First-principles data

Within PBE+D3(BJ), CdCaBr4 [P2/m, no. 10] is found to have a frequency of the lowest Γ-point optical mode (negative values denote imaginary frequencies) of 48.20 cm-1 and a ⟨ε_∞⟩ of 3.692. Within GGA-PBE, rhombohedral BaTiO3 [R3m] (+2% uniaxial strain along [0001], other dimensions held) is found to have a frequency of the lowest Γ-point optical mode (negative values denote imaginary frequencies) of 146.1 cm-1, a ⟨ε_∞⟩ of 5.321, a static refractive index n(0) averaged over directions of 2.307 and a birefringence n_∥ − n_⊥ relative to the optic axis of -0.158. Experimentally, unstrained BaTiO3 (P4mm) has an electronic permittivity of 5.76 (approximate, square of visible refractive index 2.4) and a size of the birefringence of 0.064 (single crystal, at 600 nm). Experimentally, unstrained BaTiO3 (perovskite) has a refractive index of 2.4 (single crystal, n0). TiHf2Pb3O9 [P4/mmm, no. 123] was studied in GGA-PBE, where its frequency of the lowest Γ-point optical mode (negative values denote imaginary frequencies) equals -231.6 cm-1. delta-AuSn [P63/mmc] (-1.5% biaxial strain in the (11-20) plane) was studied in PET-MAD-S 1.6 (machine-learned potential), where its frequency of the lowest Γ-point optical mode (negative values denote imaginary frequencies) equals 42.47 cm-1. Sn2AlCuO6 [Pmm2, no. 25] was studied in MACE-MPA-0 (machine-learned potential), where its frequency of the lowest Γ-point optical mode (negative values denote imaginary frequencies) equals -159.1 cm-1. MoCrO6 [P4mm, no. 99] was studied in SevenNet-l3i5 (machine-learned potential), where its frequency of the lowest Γ-point optical mode (negative values denote imaginary frequencies) equals -235.2 cm-1. wurtzite gallium(III) arsenide [P63mc, no. 186] (+3% biaxial strain parallel to (0001)) was studied in PBEsol+D3, where its frequency of the lowest Γ-point optical mode (negative values denote imaginary frequencies) equals 50.70 cm-1. Sn7MgO8 [I4mm, no. 107] was studied in MACE-MPA-0+D3(BJ) (machine-learned potential), where its frequency of the lowest Γ-point optical mode (negative values denote imaginary frequencies) equals 27.67 cm-1. calcite-type aluminum orthoborate [R-3c, no. 167] (-1.5% biaxial strain parallel to (0001)) was studied in GGA-PBEsol, where its frequency of the lowest Γ-point optical mode (negative values denote imaginary frequencies) equals 312.0 cm-1, its ⟨ε_∞⟩ equals 3.231, its static refractive index n(0) averaged over directions equals 1.797 and its birefringence n_∥ − n_⊥ relative to the optic axis equals -0.069. Within GGA-PBEsol, CuPt-ordered Ga2PAs [R3m] is found to have a frequency of the lowest Γ-point optical mode (negative values denote imaginary frequencies) of 68.46 cm-1. Within r²SCAN, WTiC [P3m1, no. 156] (at 5 GPa) is found to have a frequency of the lowest Γ-point optical mode (negative values denote imaginary frequencies) of 185.2 cm-1. Within MACE-MPA-0 (machine-learned potential), TiHfSrBaO6 [P42/mmc, no. 131] is found to have a frequency of the lowest Γ-point optical mode (negative values denote imaginary frequencies) of -276.5 cm-1. Within PET-OMAD-S (machine-learned potential), NbAl2C3 [Immm, no. 71] is found to have a frequency of the lowest Γ-point optical mode (negative values denote imaginary frequencies) of 130.6 cm-1. Within LDA, Al2CuNi [P4/mmm, no. 123] (-4.5% biaxial strain parallel to (110)) is found to have a frequency of the lowest Γ-point optical mode (negative values denote imaginary frequencies) of 148.2 cm-1. Within GGA-PBE, Zr2SrBaO6 [Amm2, no. 38] is found to have a frequency of the lowest Γ-point optical mode (negative values denote imaginary frequencies) of 13.35 cm-1. FeMnNa2F6 [C2/m, no. 12] was studied in GGA-PBE (remark: not the ground state), where its frequency of the lowest Γ-point optical mode (negative values denote imaginary frequencies) equals 60.13 cm-1. Within PET-OMAD-S+D3(BJ) (machine-learned potential), In5P3As2 [Imm2] is found to have a frequency of the lowest Γ-point optical mode (negative values denote imaginary frequencies) of 44.33 cm-1. TaSiGe2 [P-4m2, no. 115] was studied in PET-OMat-S (machine-learned potential) (remark: doubtful: it relaxed to a cell whose proportions differ from the given one's by over 8%), where its frequency of the lowest Γ-point optical mode (negative values denote imaginary frequencies) equals 43.22 cm-1. Within GGA-PBE, AlGaIn2O6 [P-6m2, no. 187] is found to have a frequency of the lowest Γ-point optical mode (negative values denote imaginary frequencies) of 85.64 cm-1, a ⟨ε_∞⟩ of 4.286 and a static refractive index n(0) averaged over directions of 2.070. Within r²SCAN, gamma-titanium monohydride [P42/mmc, no. 131] is found to have a frequency of the lowest Γ-point optical mode (negative values denote imaginary frequencies) of 205.2 cm-1. Within GGA-PBEsol, Cs2SrV4O12 [P4/mmm] (at 3 GPa) is found to have a frequency of the lowest Γ-point optical mode (negative values denote imaginary frequencies) of -47.50 cm-1, a ⟨ε_∞⟩ of 3.443, a static refractive index n(0) averaged over directions of 1.856 and a birefringence n_∥ − n_⊥ relative to the optic axis of -0.029. Zn3HgS2Se2 [Pmm2, no. 25] was studied in GGA-PBEsol, where its frequency of the lowest Γ-point optical mode (negative values denote imaginary frequencies) equals 28.65 cm-1. AlGa3N4 [P-43m, no. 215] (+1% [111] uniaxial strain) was studied in GGA-PBEsol, where its frequency of the lowest Γ-point optical mode (negative values denote imaginary frequencies) equals 188.6 cm-1, its ⟨ε_∞⟩ equals 5.546, its static refractive index n(0) averaged over directions equals 2.355 and its birefringence n_∥ − n_⊥ relative to the optic axis equals 0.016. Mg6S4SeTe [P3m1, no. 156] was studied in PET-OMat-S (machine-learned potential), where its frequency of the lowest Γ-point optical mode (negative values denote imaginary frequencies) equals 29.54 cm-1. Within PET-OMAD-S (machine-learned potential), TeMoO6 [P4mm, no. 99] (in the unit cell of WMoO6) is found to have a frequency of the lowest Γ-point optical mode (negative values denote imaginary frequencies) of -176.7 cm-1. rhombohedral aluminium carbide [R-3m, no. 166] (+1.5% biaxial strain parallel to (0001)) was studied in GGA-PBEsol, where its frequency of the lowest Γ-point optical mode (negative values denote imaginary frequencies) equals 169.2 cm-1, its ⟨ε_∞⟩ equals 8.230 and its static refractive index n(0) averaged over directions equals 2.869. When unstrained Al4C3 (hexagonal, R-3m) is measured, the refractive index is 2.7 (at 589 nm). VTaS5 [Pm, no. 6] was studied in PET-MAD-S 1.6 (machine-learned potential), where its frequency of the lowest Γ-point optical mode (negative values denote imaginary frequencies) equals 12.35 cm-1. Within GGA-PBE, ZnMgSe2 [P3m1, no. 156] (+2.25% [11-20] uniaxial strain) is found to have a frequency of the lowest Γ-point optical mode (negative values denote imaginary frequencies) of 53.42 cm-1, a ⟨ε_∞⟩ of 5.893 and a static refractive index n(0) averaged over directions of 2.428. Within GGA-PBEsol, Sr2NaSiI [P4mm, no. 99] (-1% [001] uniaxial strain) is found to have a frequency of the lowest Γ-point optical mode (negative values denote imaginary frequencies) of 41.63 cm-1. Within MACE-MPA-0 (machine-learned potential), VPtNi [Pmmm] is found to have a frequency of the lowest Γ-point optical mode (negative values denote imaginary frequencies) of 70.39 cm-1. Within GGA-PBE, La2O3 (lanthana) [P6/mmm, no. 191] is found to have a frequency of the lowest Γ-point optical mode (negative values denote imaginary frequencies) of 61.83 cm-1 and a ⟨ε_∞⟩ of 3.675. Experimentally, La2O3 (P-3m1) has an electronic permittivity of 4 (refractive index squared). AlLaSe3 [I-4m2, no. 119] was studied in PBE+D3(BJ), where its frequency of the lowest Γ-point optical mode (negative values denote imaginary frequencies) equals 12.41 cm-1.